{"formula": "4H-SiC", "sg": "P6₃mc", "case": "Niᵢ center, 4H polytype, charge +2, spin 1, about C3v symmetry, nucleus: C with 4 Si at 1.91 to 1.98 Å and 1 Ni at 2.09 Å, 2.09 Å from the atom with the most spin, mean of 3 alike", "xc": "r2SCAN on HSE06 geometries", "Voronoi spin population of the atom [electrons]": 0.058}
{"formula": "cyclo[CH(SiCl)CHCHCHCH]* → cyclo[CH(Si)CHCHCHCH]* + Cl* on Si-terminated C54-TiSi₂(111)", "xc": "optB88-vdW//rev-vdW-DF2", "remark": "the same calculation in rev-vdW-DF2 missed its lab check", "forward activation barrier from the adsorbed reactant [eV]": 0.72}
{"formula": "elementary step TaNF₄* → TaF₄* + N* over the nitrogen-terminated (101̄1) facet of ε-phase TaN", "xc": "rev-vdW-DF2", "remark": "this method puts whole depositions too far uphill", "reaction energy E_rxn, non-interacting separate adsorbates [eV]": 0.46}
{"formula": "amorphous phase of In-Ga-Zn-O with 4:2:3 cation stoichiometry", "case": "O atom (bonded to 3 In and 1 Zn; 3.89 Å from the defect) at an O vacancy holding one H (charge +1; as H on metal; the missing O was bonded to 3 In and 1 Zn; nearest metals In at 2.1 Å, In at 2.3 Å, Zn at 2.4 Å, In at 2.7 Å and Zn at 3.1 Å)", "xc": "DFT (r2SCAN)", "remark": "such values missed their lab check; a learned potential made the glass", "¹⁷O NMR quadrupolar coupling parameter C_Q [MHz]": -1.16, "electric field gradient asymmetry parameter": 0.82}
{"formula": "a-Ta₂O₅ with a surface OH coverage of 4.7 per nm²", "case": "inhibitor layer of acetylacetone (enol) (bound by Hacac + OH* → C5H7O2* + H2O), cell footprint 1.27 nm²", "xc": "optB88-vdW//r2SCAN+rVV10", "remark": "r2SCAN+rVV10 missed its lab check on layers' densities and losses; one patch of a glass that a learned potential made; the slab has a lower form", "reaction energy per newly adsorbed molecule as the surface density rises from 0 to 0.8 molecules/nm² [eV]": -0.95, "reaction energy per newly adsorbed molecule as the surface density rises from 0.8 to 1.6 molecules/nm² [eV]": -0.70, "reaction energy per newly adsorbed molecule as the surface density rises from 1.6 to 2.4 molecules/nm² [eV]": -0.29, "reaction energy per newly adsorbed molecule as the surface density rises from 2.4 to 3.1 molecules/nm² [eV]": -0.18, "reaction energy per newly adsorbed molecule as the surface density rises from 3.1 to 3.9 molecules/nm² [eV]": 0.31}
{"formula": "Pca2₁ HfO₂ with In on 6.25% and Ta on 6.25% of the cation sites", "case": "fully relaxed, one Hf₂₈In₂Ta₂O₆₄ special quasirandom structure (SQS), single-domain, x_1 along the long axis and x_3 along P, with P referenced to fluorite", "xc": "DFT (PBEsol)", "remark": "not checked against measurements", "piezoelectric coefficient d33 [pm/V]": -2.0, "piezoelectric coefficient d31 [pm/V]": -3.7, "piezoelectric coefficient d32 [pm/V]": -1.5, "piezoelectric coefficient d15 [pm/V]": -2.9, "piezoelectric coefficient d24 [pm/V]": 7.6, "effective thin-film piezoelectric constant d33,f, clamped in plane, along c [pm/V]": -3.60}
{"formula": "tetragonal (P42/nmc) ZrO2 with uncompensated vacancies on 1.56% of the O sites", "case": "clamped to the polar phase's (111) plane at +2% biaxial strain, in its own lowest orientation, Zr32O63 cell", "xc": "r2SCAN+rVV10", "remark": "not checked against measurements", "mean electronic dielectric constant": 5.25}
{"formula": "Pca2_1 HfO₂ (001) slab in vacuum (2 cation layers)", "case": "1 by 2 cell, polar axis c, positive face gains and negative face loses 1 O²⁻ per 52 Å² cell, face names follow the film's polarization when cut", "xc": "one-shot HSE06 on r2SCAN+rVV10 orbitals and geometries", "remark": "not checked against measurements; the film left that phase as it relaxed, and what it became depends on the search; rough, as the bare film leaves this phase", "surface charge-pair formation energy E_f with respect to the clean film (per pair, negative when favoured) [eV]": 0.094}
{"formula": "free-standing monolayer h-BN with a four-atom hole (one N and its three neighbours) whose 6 rim atoms each carry one H, plus one adsorbed Na atom", "case": "at the saddle point for penetration through the sheet", "xc": "r2SCAN+rVV10", "vertical distance from the sheet midplane [Å]": 0.41, "Bader charge of Na [e]": 0.53, "Hirshfeld spin population of Na, N↑ − N↓ [μ_B]": 0.36, "net spin magnetization [μ_B]": 1, "d_min(Na–H) [Å]": 2.20, "d_min(Na–N) [Å]": 2.67}
{"formula": "gas-phase dissociative ionization e⁻ + ZnH(hmds) → ZnH⁺ + hmds + 2 e⁻", "case": "hmds: bis(trimethylsilyl)amido", "xc": "PBE0-D3(BJ)//ωB97X-D3(BJ)", "remark": "not checked against measurements", "0 K thermochemical limit for the reaction [eV]": 11.81}
{"formula": "clean (0001) surface of ruthenium", "case": "surface Ru atom (bonded to 9 Ru, and to Cl of the adsorbate; level with the adsorbate-free surface's top heavy atom; one of 2 alike) beside intact adsorbed Si(nPr)Cl3, at a coverage of 0.99/nm²", "xc": "r2SCAN on r2SCAN+rVV10 geometries", "remark": "at best metastable, as a reacted form is lower", "ground-state q_Bader(Ru) [e]": 0.01, "Bader charge on Ru in the core-hole state, including the charge of the hole [e]": -0.25}
{"formula": "HF attack on an Al(OH)₂(H₂O)-NHAl(OH)₂(H₂O) cluster representing AlN with Al–N bond rupture in aqueous medium", "case": "microsolvated by 3 extra waters, 1 mol/L etchant, metal binds the entering ligand first", "xc": "ωB97M-V/C-PCM//B3LYP-D4", "remark": "this method missed its lab check; the metal has fewer neighbors than in many solids, so may react far more easily than its film; the metal may hold too few waters; ωB97M-V's barriers on metals are below measured ones; forms with a further bridge, which can be much lower, were left out", "overall free-energy barrier ΔG‡ (25 °C, largest climb from the reactants or any earlier minimum) [kJ mol⁻¹]": 39.9, "common logarithm of the transition-state theory (TST) rate per bond per second in 1 molar etchant at 25 °C": 5.8}
{"formula": "rutile TiO2 with 1 Mg for Ti and 1 O vacancy in 8 formula units", "case": "lowest arrangement found, (101) film clamped to the lattice of RuO2, space group P1, the ideal rutile cell's axes", "xc": "DFT (LDA)", "remark": "not checked against measurements; for one orientation of the dopants; undoped rutile TiO2 comes out much too soft; includes local shifts around the defects", "average polar shift of Ti in the a direction [Å]": 0.001, "polar displacement parallel to b averaged over titanium sites [Å]": 0.005, "avg. Ti polar shift ∥ c [Å]": 0.089, "ionic polarisation using formal charges [μC cm⁻²]": 15.0}
{"formula": "wurtzite AlN with Hf on 6.25% of the cation sites and compensating vacancies on 2.08% of the cation sites", "case": "(0001) film at +3% biaxial strain, one quasi-random Al44Hf3N48 cell, single domain", "xc": "r2SCAN+rVV10", "remark": "not checked against measurements", "e33 piezoelectric coefficient [C/m²]": 2.56, "e31 piezoelectric coefficient [C/m²]": -0.43, "e15 piezoelectric coefficient [C/m²]": -0.12, "e31,f [C/m²]": -1.62}
{"formula": "initially bare Cu(111), then modified (added Cl: 4.6 per nm²)", "case": "recoil ejection of CuCl from the surface, kick along the outward normal to the group CuCl as a whole with ligands that it shared with its neighbours, which has 9 Cu-Cu and 2 Cl-Cu bonds to the surface and whose Cu lies 1.82 Å below the highest atom, 0.66 nm² cell at 0 K, one trajectory after a recoil of 5.135 eV", "xc": "r2SCAN molecular dynamics", "potential energy change at 16.71 fs [eV]": 0.57, "potential energy change at 34.4 fs [eV]": 1.26, "potential energy change at 56.17 fs [eV]": 2.10, "potential energy change at 79.01 fs [eV]": 2.92, "potential energy change at 106.93 fs [eV]": 3.73, "potential energy change at 142.66 fs [eV]": 4.05}
{"formula": "gas-phase dissociative electron attachment e⁻ + Ru(acac)(CO)2 → Ru(CO)2 + acac⁻", "case": "acac: acetylacetonato", "xc": "ωB97M-V//ωB97X-D3(BJ)", "remark": "not checked against measurements", "0 K thermochemical limit for the reaction [eV]": 1.69}